First-principles data

Within DFT (r2SCAN), In₂MgP₂ (space group P6₃/mmc) is found to have a D(E) averaged from about 0.2 eV below to about 0.2 eV above EF of 0.036 states/eV per atom, an isotropic shear modulus μ (Hill approximation) of 35.17 GPa, an E_Hill of 89.01 GPa, an elastic stiffness c11 of 116.4 GPa, an elastic stiffness c12 of 38.40 GPa and an elastic stiffness c13 of 31.37 GPa.
ordered CuSn₀.₅Ge₀.₅O₃ (space group Pmm2) (ε_biax = -1% in the (001) plane) was studied in r2SCAN+D3(BJ), where its computed band gap Eg equals 0.00 eV.
Within DFT-PBEsol, B2 MnPd (space group Pm-3m) (-1.2% biaxial strain in the (001) plane) (remark: not the ground state; doubtful) is found to have an energy difference ΔE with respect to the unstrained lattice of -1.754 meV/atom.
Within DFT (LDA), ordered Sn₀.₅Ge₀.₅S₀.₅Se₁.₅ (space group P2₁/m) (ε_biax = +3% in the (100) plane) is found to have a computed band gap Eg of 0.20 eV.
Within DFT (LDA), ordered ZnSiAs₁.₅Sb₀.₅ (space group C2) is found to have a hole conductivity effective mass (directional harmonic mean) of 0.126 m_e.
Within PET-OMat-S (machine-learned potential), CdK₂GeSe₃S (space group P2) is found to have a B0 of 20 GPa.
Cr2S3Se (space group P3m1) was studied in HSE06+D3(BJ), where its computed lowest direct band-gap energy E_dir equals 0.835 eV.
Within hybrid DFT (HSE06), Cu₂Ag₂EuBaGe₄ (space group C222) (+2% [001] uniaxial strain, lateral dimensions fixed) is found to have a computed band gap Eg of 0.00 eV.
SnZnPb₂S₄ (space group R3̄m) was studied in DFT (LDA), where its D(E) averaged from about 0.2 eV below to about 0.2 eV above EF equals 0.048 states/eV per atom.
B₂PN (space group P6̄m2) (ordered Pmm2 structure with 0% unlike-atom pairs) was studied in PET-OMAD-S (machine-learned potential) (remark: doubtful: it includes the strain energy of another functional's geometry), where its relative energy vs. Amm2 ordering equals 409.0 meV/atom.
Within DFT (r2SCAN), Ta5Rh (space group Cmmm) is found to have a ΔHf of -0.21 eV per atom.
Within DFT-PBEsol, PbU (space group I4₁/amd) is found to have a D(E) averaged from about 0.2 eV below to about 0.2 eV above EF of 2.414 states/eV per atom, a mean magnitude of the group velocity on the Fermi surface of 1.536 10⁵ m/s, a spin polarization near EF of 66.41 % and a largest on-site spin moment of 2.365 Bohr magnetons.